According to PET-MAD-S 1.6 (machine-learned potential), Li2TaNbO6 (space group R-3) (+2% biaxial strain in the (0001) plane) has a total energy per atom referenced to zero strain of 6.010 meV per atom and an average in-plane normal stress (+ tensile, − compressive) of 4.511 GPa.
According to PET-OMat-S (machine-learned potential), Hf2TaNbC4 (space group C2/m) (-0.5% biaxial strain in the (001) plane) has an atomic volume of 12 Å³/atom.